formula & symmetry & method & result \\
\hline
Ba3TaAs3O & No. 62 & r2SCAN+rVV10 & stiffness matrix element C11 89.7 GPa; stiffness matrix element C12 23.1 GPa; stiffness matrix element C13 15.8 GPa; stiffness matrix element C22 91.0 GPa; stiffness matrix element C23 29.7 GPa; stiffness matrix element C33 67.2 GPa \\
C12H8Cl2N4Pd & No. 14 & r2SCAN+rVV10 shifted to the HSE06 gap & refractive index for 589 nm light polarised at an angle of 7° to the a-axis 1.62; RI at 589 nm (close to the ab-plane normal) 1.96; refractive index n along [010] at λ = 589 nm 2.07 \\
BaPbF4 & No. 123 & r2SCAN shifted to the HSE06 gap & long-wavelength index of refraction 1.65; ε_inf 2.72; index of refraction n for 589 nm light 1.67; long-wavelength birefringence 0.003; Δn at 589 nm 0.004; constringence 49 \\
BeFeF5 & No. 62 & r2SCAN+U & formation energy per atom -2.99 eV/atom \\
CuH4P2O6 & No. 14 & r²SCAN & ⟨q_Bader⟩(Cu) 1.31 e; ⟨q_Bader⟩(H) 0.06 e; ⟨q_Bader⟩(P) 3.67 e; ⟨q_Bader⟩(O) -1.48 e \\
FeVTe2 & No. 53 & r2SCAN+rVV10 & Fe 3d PDOS at E_F (states/eV/Fe atom) 0.18; V 3d PDOS at E_F (states/eV/V atom) 0.23; Te 5s PDOS at E_F (states/eV/Te atom) 0.002; Te 5p PDOS at E_F (states/eV/Te atom) 0.028 \\
Ti6MnRh5 & No. 65 & r²SCAN & magnetic moment per atom 0.03 μB/atom \\
Na3Li3CoCl8 & No. 166 & r2SCAN+U & m_h (∥ ab) 2.5 m₀; hole effective mass along [001] 4.6 m₀ \\